First-principles data

TiMnCaSrO6 in Pma2
functional: r²SCAN+U
electron effective mass m*: 0.56 m0

PuScCaO6 in P-31c
functional: r²SCAN
electron effective mass m*: 20.00 m0

Pu3ZnTl2O12 in C2/m
functional: r²SCAN
electron effective mass m*: 8.60 m0

PdAgF6 in Cc
functional: r²SCAN
electron effective mass m*: 11.00 m0

ScTb3Na4S8 in R-3m
functional: r²SCAN
electron effective mass m*: 0.76 m0

BiRbO3 in R-3
functional: r²SCAN
electron effective mass m*: 0.50 m0

monoclinic Nb2SrO6
functional: r²SCAN
electron effective mass m*: 2.10 m0

BiCoO5P in P21/c
functional: r²SCAN+U
electron effective mass m*: 46.00 m0

cubic CsMnF3 in Pm-3m
functional: r²SCAN+U
electron effective mass m*: 0.46 m0

GdCsTe2 in R-3m
functional: r²SCAN+rVV10
electron effective mass m*: 0.55 m0

C4H12O6P2 in P-1
functional: r²SCAN+rVV10
electron effective mass m*: 1.10 m0

WNa3RbO5 in C2/m
functional: r²SCAN
electron effective mass m*: 5.80 m0

SbTeCl in P63mc
functional: r²SCAN+rVV10
electron effective mass m*: 0.21 m0

TiCu2F8 in C2/m
functional: r²SCAN
electron effective mass m*: 14.00 m0

Li7N2At in R3m
functional: r²SCAN
electron effective mass m*: 0.28 m0

NiBrCl2 in P-1
functional: r²SCAN+U+rVV10
electron effective mass m*: 0.98 m0

Sc3SbO7 in Cmcm
functional: r²SCAN
electron effective mass m*: 1.70 m0

M-Ta3LiO8
functional: r²SCAN
electron effective mass m*: 1.40 m0

C16H18N2Zn in P-1
functional: r²SCAN+rVV10
electron effective mass m*: 12.00 m0

MgCaO2 in Pnma
functional: r²SCAN
electron effective mass m*: 0.46 m0

Mo2Cs3I9 in P63/mmc
functional: r²SCAN+U+rVV10
electron effective mass m*: 1.90 m0

cuspidine-type Ga2Gd4O9
functional: r²SCAN
electron effective mass m*: 0.50 m0

RuCa3NaO6 in R-3c
functional: r²SCAN
electron effective mass m*: 9.30 m0

CsAcH2F6 in C2/c
functional: r²SCAN
electron effective mass m*: 0.50 m0